First-principles data

With rev-vdW-DF2, we obtain for BeZrTe (beryllium zirconium telluride) in R-3m, rhombohedral a cell volume per atom of 21.1 Å³/atom. Calculations on NaLuSi2O4(OH)4 in P1, triclinic with r2SCAN+rVV10 yield a cell volume per atom of 9.1 Å³/atom. Calculations on CuMn7O12 (copper manganese oxide) in Im-3, cubic with DFT (r2SCAN) yield a ρ of 5.49 g/cm3, an energy above the lowest-energy combination of other phases of 79 meV/atom, a cohesive energy E_c of 4.90 eV per atom and a D(E_F) of 0.25 per eV per atom. With PBEsol+DMFT at 600 K, paramagnetic, we obtain for BeMnSiO4 in I-4, tetragonal (double counting: following, kelvin: 600) a PM-phase electronic gap within DMFT of 5.4 eV, a maximum persistent local moment μ_loc (one Cartesian component, paramagnetic DMFT) of 4.9 μ_B and a largest DMFT instantaneous local moment m_inst along the spin quantisation axis of 4.87 μ_B. With DFT (r2SCAN), we obtain for GdRhSi (gadolinium rhodium silicide) in Pnma, orthorhombic a cell volume per atom of 18.2 Å³/atom. With DFT (r2SCAN), we obtain for Fe3Rh7 in Cmmm a r²SCAN-calculated μ_0M_s of 0.33 T. Calculations on LiBe2(BO3)F2 in C2, monoclinic with r2SCAN+rVV10 yield a heat of formation of -3.01 eV per atom. Calculations on Ba2VWO6 (barium vanadium tungsten oxide) in R-3m, rhombohedral with r2SCAN+U yield a heat of formation of -2.81 eV per atom. Calculations on CoMn2F6 in P2/m with r2SCAN+U yield a cell volume per atom of 12.7 Å³/atom. With DFT (r2SCAN), we obtain for Th2Ir3Si5 in Ibam a ρ of 11.33 g/cm3, an energy above the lowest-energy combination of other phases of -45 meV/atom, a cohesive energy E_c of 6.72 eV per atom and a D(E_F) of 0.20 per eV per atom. Calculations on AgTe3 in P21/c with DFT (r2SCAN) yield a heat of formation of 0.02 eV per atom. With r2SCAN+U, we obtain for V3OF5 in Pmn21, orthorhombic a net magnetization of 0.89 Bohr magnetons per atom. With diffusion Monte Carlo on cohesion (with LDA's fixed nodes, against r2SCAN+rVV10), we obtain for Mg2Al2SbN5 in P21, monoclinic a DMC correction to the cohesive energy of -0.10 eV per atom. Calculations on Be4TeSe3 in I-42m, tetragonal with HSEsol yield a computed minimum vertical gap between the valence and conduction bands of 2.94 eV, a computed band-gap energy (incl. SOC) of 2.73 eV, a ρ of 4.63 g/cm3 and an energy above the lowest-energy combination of other phases of 25 meV/atom. With DFT (r2SCAN), we obtain for Cu3NbTe2Se2 in Cmm2 a ρ of 5.88 g/cm3, an energy above the lowest-energy combination of other phases of 2 meV/atom and a cohesive energy E_c of 3.95 eV per atom. With DFT (r2SCAN), we obtain for Y2Be7S (yttrium beryllium sulfide) in R32, rhombohedral a cell volume per atom of 13.9 Å³/atom. With r2SCAN+rVV10, we obtain for Ba2PtI2 (barium platinum iodide) in R-3m, rhombohedral a ρ of 5.72 g/cm3, an energy above the lowest-energy combination of other phases of 179 meV/atom and a cohesive energy E_c of 4.12 eV per atom. With DFT (r2SCAN), we obtain for Ni2In3 intermetallic in P-3m1, trigonal a B_0 of 110 GPa. With DFT (r2SCAN), we obtain for YIr3Si2 (yttrium iridium silicide) in P6/mmm, hexagonal a net magnetization of 0.00 Bohr magnetons per atom. With DFT (r2SCAN), we obtain for SrRhF7 in P-1 (remark: the magnetic order is undecided) a net magnetization of 0.22 Bohr magnetons per atom. With DFT (r2SCAN), we obtain for Sr4MnBi3O (strontium manganese bismuth oxide) in P4/nmm, tetragonal a heat of formation of -1.26 eV per atom. With r2SCAN+U, we obtain for Na2Mn3F12 (sodium manganese fluoride) in R-3, rhombohedral (remark: the magnetic order is undecided) a max. atomic moment of 4.10 μ_B, a J_s of 0.60 T and a ferromagnetic stabilization energy relative to the lowest competing magnetic order of 0.0 meV per magnetic atom. With DFT (r2SCAN), we obtain for Sc4B3C4 in Cmmm, orthorhombic a ρ of 3.48 g/cm3, an energy above the lowest-energy combination of other phases of 18 meV/atom, a cohesive energy E_c of 6.60 eV per atom and a D(E_F) of 0.25 per eV per atom. With r2SCAN+rVV10, we obtain for Cs2CoAs2 (cesium cobalt arsenide) in Amm2, orthorhombic a heat of formation of -0.42 eV per atom. Calculations on KCuI4 in Cmcm with hybrid DFT (HSE06) yield a computed band-gap energy of 1.90 eV. With DFT (r2SCAN), we obtain for NaTaS3 (sodium tantalum sulfide) in Cmcm, orthorhombic a net magnetization of 0.00 Bohr magnetons per atom. Calculations on BaMoF5 (barium molybdenum fluoride) in C2/c, monoclinic with r2SCAN+U yield a cell volume per atom of 19.6 Å³/atom. With DFT-PBE, we obtain for Ti3SbH2 in P42/mmc, tetragonal a net magnetization of 0.00 Bohr magnetons per atom. With DFT (r2SCAN), we obtain for Cs2HgTe (cesium mercury telluride) in Fm-3m, cubic a cell volume per atom of 45.5 Å³/atom. With DFT (r2SCAN), we obtain for Ba9Mn2O9 (barium manganese oxide) in I4/mmm, tetragonal a computed band-gap energy of 0.00 eV. With DFT (r2SCAN), we obtain for Ni3AuSb8 (nickel gold antimonide) in R-3, rhombohedral a net magnetization of 0.00 Bohr magnetons per atom. With r2SCAN+rVV10, we obtain for BaPb(CO3)2 in Pm, monoclinic a computed band-gap energy of 4.11 eV.